Calculated properties

compound; system; theory; remark; trap energy E_T − E_V for the -1/-2 transition, with respect to the a-InGaZnO₄ valence band [eV]
C on O's site near the interface of amorphous SiO₂ on amorphous InGaZnO₄ (model 2); 3.4 Å into the a-InGaZnO₄ from interface 2; HISS; "one site in one model; a metastable level in HSE06; the glass itself may hold the carrier; the same calculation in HSE06 missed its lab check"; 3.29